Simulation summary

1. Hf2ZrVSe8 (P-3m1, trigonal), biaxially strained by +2% in the (0001) plane, cell otherwise fixed: PBE+D3(BJ) calculated band gap 0.00 eV
2. rhombohedral BaTiO3, (0001) biaxial strain, ε = +2%: revPBE calculated band gap 2.87 eV [experiment: unstrained BaTiO3 (tetragonal perovskite): band gap 3.2 eV (approximate value)]
3. HgAs2O6 (P-31m, trigonal): GGA-PBE (remark: doubtful) calculated band gap 0.65 eV
4. Na6S5O (P31m, trigonal), (0001) biaxial strain, ε = +3.6%: mBJ calculated band gap 1.91 eV